At the DFT-r2SCAN level, a neutral C vacancy defect (Vac(C)) in GaCo₃C (#221) (C-rich growth conditions) shows a formation energy of 0.08 eV.
At the r²SCAN with HSE06 band edges level, Tb incorporated on the Na sublattice (Tb(Na)) in Ga₂Na₈O₇ (#14) (4e site at (0.39, 0.74, 0.47), most favorable growth conditions for the defect) (remark: further charges may be stable) shows a formation energy with Fermi level in mid gap of -0.47 eV.
At the DFT-r2SCAN level, a calcium–fluorine divacancy (Vac(Ca)–Vac(F)) in fluorite CaF₂ (remark: the host may rearrange around v_Ca–v_F(+2); a lower state of v_Ca–v_F(+2) may be missing; the host may rearrange around v_Ca(+1); a lower state of v_Ca(+1) may be missing) shows a binding energy (positive if they attract) (v_Ca(+1) + v_F(+1) → v_Ca–v_F(+2)) of 0.07 eV.
At the DFT-r2SCAN level, dilute Nb incorporated on the Fe sublattice (Nb(Fe)) in oP10-FeB₄ shows a heat of solution at saturation of 2.83 eV and a change of volume of 10.7 Å³ per solute atom.